{"compound": "HfZrNi6", "space_group": "P-6m2", "system": "biaxially strained by -1% in the (10-10) plane", "method": "PET-OMat-S (machine-learned potential)", "energy relative to the unstrained structure [meV atom⁻¹]": 2.461, "average in-plane stress (tensile positive) [GPa]": -3.120}